Simulation summary

magnesium cadmium oxide (MgCd$_5$O$_6$) (space group No. 5) / GGA-PBEsol / density: 6.106 g/cm³ / mean distance to the nearest neighbour: 2.103 Å / lattice constant a: 11.12 Å / lattice constant b: 4.990 Å / lattice constant c: 7.043 Å / β of the conventional cell: 108.2 °
HfV2TiO8 (space group Pm) / GGA-PBEsol / density: 3.801 g/cm³ / mean distance to the nearest neighbour: 1.830 Å / lattice constant a: 5.862 Å / lattice constant b: 3.799 Å / lattice constant c: 8.952 Å / β of the conventional cell: 90.62 °
sodium lithium niobium nitride (NaLiNb$_2$N$_4$) (space group No. 10) / GGA-PBEsol / density: 5.082 g/cm³ / mean distance to the nearest neighbour: 2.163 Å / mean distance from Na to its 6 nearest neighbours: 2.395 Å / mean distance from Li to its 6 nearest neighbours: 2.382 Å
Cu3AgBr4 (space group P-43m) / GGA-PBE / density: 5.078 g/cm³ / mean distance to the nearest neighbour: 2.519 Å / lattice constant a: 5.869 Å / mean distance from Ag to its 4 nearest neighbours: 2.699 Å / mean distance from Cu to its 4 nearest neighbours: 2.493 Å
hafnium zirconium nickel germanide (Hf$_2$Zr$_2$Ni$_7$Ge$_6$) (space group No. 69) / GGA-PBE / density: 9.213 g/cm³ / mean distance to the nearest neighbour: 2.542 Å / lattice constant a: 7.908 Å / lattice constant b: 11.13 Å / lattice constant c: 11.35 Å / mean distance from Hf to its 12 nearest neighbours: 2.817 Å
gallium lutetium indium oxide (Ga$_4$Lu$_3$InO$_{12}$) (space group No. 146) / GGA-PBEsol / density: 7.829 g/cm³ / mean distance to the nearest neighbour: 2.010 Å / lattice constant a: 5.401 Å / lattice constant c: 27.97 Å / mean distance from Lu to its 6 nearest neighbours: 2.231 Å / mean distance from In to its 6 nearest neighbours: 2.181 Å
Sc$_2$Ge$_4$TaNbO$_{16}$ (space group No. 5) / GGA-PBEsol / density: 6.321 g/cm³ / mean distance to the nearest neighbour: 1.830 Å / lattice constant a: 6.782 Å / lattice constant b: 10.40 Å / lattice constant c: 6.782 Å / β of the conventional cell: 90.00 °
tantalum niobium germanide (Ta$_2$NbGe$_6$) (space group No. 21) / GGA-PBE / density: 10.01 g/cm³ / mean distance to the nearest neighbour: 2.686 Å / lattice constant a: 5.003 Å / lattice constant b: 8.664 Å / lattice constant c: 6.816 Å / mean distance from Ta to its 10 nearest neighbours: 2.813 Å
LaScY2O6 (space group Cm) / GGA-PBEsol / density: 5.674 g/cm³ / mean distance to the nearest neighbour: 2.192 Å / lattice constant a: 13.21 Å / lattice constant b: 3.637 Å / lattice constant c: 6.334 Å / β of the conventional cell: 118.3 °
SnSi5Ge2C4 (space group Pm) / r²SCAN / density: 4.169 g/cm³ / mean distance to the nearest neighbour: 1.984 Å / lattice constant a: 6.368 Å / lattice constant b: 3.298 Å / lattice constant c: 8.588 Å / β of the conventional cell: 92.32 °
Bi$_2$Sb$_2$Se$_3$Te$_2$S (space group No. 8) / PBE+D3(BJ) / density: 6.910 g/cm³ / mean distance to the nearest neighbour: 2.854 Å / lattice constant a: 19.38 Å / lattice constant b: 4.134 Å / lattice constant c: 7.166 Å / β of the conventional cell: 97.15 °
Ge$_3$C (space group No. 115) / GGA-PBE / density: 5.428 g/cm³ / mean distance to the nearest neighbour: 2.192 Å / mean distance from C to its 4 nearest neighbours: 2.123 Å / mean distance from Ge to its 4 nearest neighbours: 2.306 Å